Simulation summary

| crystal | space group | case | method | result |
|---|---|---|---|---|
| NiAlGe | F-43m | (110) surface, 5.9 Å film | PBEsol | computed band gap 0.00 eV |
| La1 O6 Pb1 Sb1 (11-20) surface | P312, No. 149 | 10.9 Å film | r2SCAN+rVV10 | electron affinity 4.89 eV |
| Cu3AlS4 | I-42m | Te substituting for S, 1 in 16 | PBEsol | density of states within about 0.4 eV of the Fermi level 0.585 states/eV per atom |
| Fe1 Ni1 Pd1 Pt1 (11-20) surface | R3m, No. 160 | 4.0 Å film | PBEsol | surface energy 2.24 J/m² |